Simulation summary

DFT-r2SCAN run on O vacancy with added 2 H near the interface of amorphous Al2O3 on ZnO(11-20), 0.5 Å from interface 1 on the ZnO side (remark: one site in one model; a metastable level in HSE06; the same calculation in HSE06 missed its lab check) finished: +1/0 trap level above the ZnO valence band edge = 0.12 eV